DFT results

hydroxyl-covered anatase TiO₂(001) with a terminal OH density of 4.7 × 10¹⁴ cm⁻², surface Ti atom (bonded to 6 O; 1.5 Å below the adsorbate-free surface's top heavy atom) beside intact adsorbed SiF4, at a coverage of 0.78/nm² by HSE06 ΔSCF on r²SCAN+rVV10 geometries (remark: its lab check passed, but had no case like this; the real surface's full reconstruction is left out; its calibration, in a metal, may not carry over; less sure for a transition metal in a compound) => Ti 2p3/2 binding energy (referenced to the vacuum level of the adsorbate-free surface, calibrated to one measured line) 463.72 eV
glassy In₂O₃, H atom (of a hydroxyl; nearest O at 1.027 and 1.44 Å; its O has In at 2.11 Å (which has 5 O), In at 2.25 Å (4 O), In at 2.46 Å (5 O)) at interstitial H (charge -1; as a hydroxyl; nearest metals In at 2.5 Å, In at 2.7 Å, In at 2.8 Å, In at 2.9 Å and In at 2.9 Å) by LAK on r²SCAN geometries (remark: such values missed their lab check, which had only other elements; a learned potential made the glass; it may ionize in a larger cell; metals trap two of the electrons, and in HSE06 such forms are almost never as stable as charge +1; includes a lasting rearrangement of the glass) => ²H quadrupole coupling constant C_Q 0.134 MHz, EFG asymmetry parameter η 0.08